HSE06 ΔSCF on r²SCAN+rVV10 geometries predicts that a C atom (in C10H24N3W; bonded to 3 H and C; 4.8 Å above the adsorbate-free surface's top heavy atom; one of 3 alike) of the adsorbed product of the step O-H* + W(NtBu)2(NMe2)2 → O-W(NtBu)2(NMe2)* + HNMe2 on hydroxylated m-HfO2(-111) with terminal and bridging OH coverages of 2.3 and 2.3 nm⁻² (areal coverage of 0.76 per square nanometer) (remark: not checked against measurements; the product may have lower forms) has a core-level C 1s binding-energy shift (relative to C bonded to 3 H and C in gaseous W(NtBu)2(NMe2)2) of 0.17 eV. r²SCAN ΔSCF on r²SCAN+rVV10 geometries predicts that a C atom (in C5H5F3O2; bonded to O and 2 C, and to C of the surface) of reacted trifluoroacetylacetone (enol) (turned into C6H8F3O2 (with CH3 from the slab, on Si)) on α-cristobalite SiO2(101) with OSiMe3 and OH coverages of 2.4 and 2.4 nm⁻² (areal coverage of 0.61 per square nanometer) (remark: not checked against measurements; one of several forms of this termination; other products may be lower) has a core-level C 1s binding-energy shift (relative to C bonded to O and 2 C in gaseous Htfac, 1.24, 1.41 and 1.54 Å from its heavy neighbours) of -1.59 eV, an initial-state part of the C 1s shift (relative to C bonded to O and 2 C in gaseous Htfac, 1.24, 1.41 and 1.54 Å from its heavy neighbours) of -0.77 eV and a final-state (screening) part of the C 1s shift (relative to C bonded to O and 2 C in gaseous Htfac, 1.24, 1.41 and 1.54 Å from its heavy neighbours) of -0.82 eV. PBEsol ΔSCF on r²SCAN+rVV10 geometries gives a C atom (bonded to 2 H and 2 C; one of 2 alike) of intact adsorbed Mg(EtCp)2 on hydroxylated α-Al2O3(0001), with 15.3 bridging OH per nm² (coverage 0.73 per nm²) (remark: not checked against measurements; partly dissociated, with a bond stretched by over 18%) a core-level C 1s binding-energy shift (relative to C bonded to 2 H and 2 C in gaseous Mg(EtCp)2) of -2.35 eV.